Formula & Symmetry & Theory & Average volume per atom [A^3/atom] \\
\hline
Mg2Ca3Sb2Te2 & R-3m, #166 & DFT (r2SCAN) & 30.3 \\
ScZrF7 (scandium zirconium fluoride) & P-421m, #113 & DFT (r2SCAN) & 14.0 \\